Calculated properties

Compound, System, Method, Remark, Result
a free-standing (101) film of 12 cation layers cut from polar orthorhombic (Pca21) Hf0.5Zr0.5O2, "polar axis c, Hf and Zr in alternate planes, with 3 H2O taken up on each face and 1 × (H⁺ taken off on the positive face and H⁺ added on the negative face) per 37 Å² cell", r²SCAN+rVV10, not checked against measurements, mean bond length in cation plane 1 from the P+ surface 2.104 Å; mean bond length in cation plane 2 from the P+ surface 2.167 Å; mean bond length in cation plane 3 from the P+ surface 2.139 Å; mean bond length in cation plane 4 from the P+ surface 2.141 Å; mean bond length in cation plane 5 from the P+ surface 2.140 Å; mean bond length in cation plane 6 from the P+ surface 2.140 Å
Pca2_1 HfO2 (111) slab in vacuum (5 cation layers), "polar axis c, with 1 × (F⁻ added on the positive face and H⁺ added on the negative face) per 45 Å² cell", r²SCAN+rVV10, the same calculation in HSE06 missed its lab check; sensitive to the arrangement of H; the k-mesh can miss a band edge, bulk-referenced ionization potential of the positively polarized surface 7.94 eV; bulk-referenced IP on the negative side of the polarization 6.52 eV